## YMoO3 (Pnma), transition: Néel
HSE06 fit to orders, Monte Carlo results
Néel temperature from HSE06 energy mapping: 267 K

## CaV4O9 (P4/n), transition: Néel
HSE06 fit to orders, Monte Carlo results
Néel temperature from HSE06 energy mapping: 11 K